Computed values

According to r2SCAN+rVV10, the potassium aluminum telluride KAlTe2 in No. 15 (remark: without LO-TO splitting) has a highest zone-center phonon frequency of 357 cm⁻¹.